Calculated properties

optPBE-vdW gives full-Heusler Co₂FeSi a calculated energy gap of 0.0 eV.

r2SCAN predicts that Nb₂TaMo in Fm3̄m, No. 225 (using the Nb₂WMo cell parameters) has a DOS within ~0.2 eV of EF of 1.006 states/eV per atom and a Fermi-surface average of vF of 6.349 10⁵ m/s.

mBEEF gives CuS2C2O6Cl6 in P-1 a DOS within ~0.4 eV of EF of 0.215 states/eV per atom.

r²SCAN+D3(BJ) gives C₂₆H₂₆Br₂N₂O₃ in P1̄, No. 2 (remark: doubtful) an electron effective mass m* of 4.98 m_e.